According to DFT-HSE06, Cs$_4$Na$_4$Tl$_4$BiSb$_3$ in R3m, no. 160 has an E$_{form}$ of -0.3 eV per atom.

According to DFT-PBEsol, Ti$_3$MoCu$_2$ in P4/mmm, no. 123 has an E$_{form}$ of -0.1 eV per atom.

According to mBEEF, HfTi$_2$TaS$_2$Te$_5$Se in Pm, no. 6 (remark: doubtful: it includes the strain energy of another functional's geometry) has an E$_{form}$ of -0.9 eV per atom.

According to GAM, Cu2GeTe3 in Imm2 (remark: doubtful: it includes the strain energy of another functional's geometry) has an E$_{form}$ of 0.0 eV per atom. Experimentally, Cu2GeTe3 (phase not stated) has a formation enthalpy of -92 kJ/mol, or -0.159 eV/atom (298 K, EMF).

At the PET-MAD-S 1.6 (machine-learned potential) level, NbWMo$_3$ in I4mm, no. 107 shows an E$_{form}$ of 0.0 eV per atom.

According to GAM, Y$_4$Ga$_2$O in P2$_1$/m, no. 11 (remark: doubtful: it includes the strain energy of another functional's geometry) has an E$_{form}$ of -0.9 eV per atom.

At the DFT-HSE06 level, ScPdAg in Cmcm (remark: doubtful: it includes the strain energy of another functional's geometry) shows an E$_{form}$ of -0.7 eV per atom.

At the DFT-HSE06 level, MnFe$_7$ in I4/mmm, no. 139 (remark: doubtful: it includes the strain energy of another functional's geometry) shows an E$_{form}$ of 0.3 eV per atom.

At the rev-vdW-DF2 level, HfTiZrS3Se3 in R3 shows an E$_{form}$ of -1.5 eV per atom.

According to DFT-PBEsol, Zr$_2$Ti$_3$Si$_4$ in P2$_1$/c, no. 14 has an E$_{form}$ of -1.0 eV per atom.

At the DFT-HSE06 level, Rh$_4$Co$_6$NiRu in P$\bar{1}$, no. 2 (remark: doubtful) shows an E$_{form}$ of -0.2 eV per atom.

According to DFT-HSE06, Ta$_2$TiNb$_3$Mo$_{10}$ in Amm2, no. 38 has an E$_{form}$ of -0.1 eV per atom.

According to MS0, CsAuSe$_2$S in C2/c, no. 15 (remark: doubtful: it includes the strain energy of another functional's geometry) has an E$_{form}$ of -0.5 eV per atom.

According to MACE-MPA-0+D3(BJ) (machine-learned potential), Ca$_8$AuBi$_5$ in I$\bar{4}$, no. 82 has an E$_{form}$ of -0.9 eV per atom.

According to DFT-r2SCAN, Ga$_6$PAs$_2$Sb$_3$ in Cm, no. 8 has an E$_{form}$ of -0.3 eV per atom.

At the r2SCAN+D3(BJ) level, Ba$_4$Te$_3$SeS$_4$ in Cm, no. 8 shows an E$_{form}$ of -1.6 eV per atom.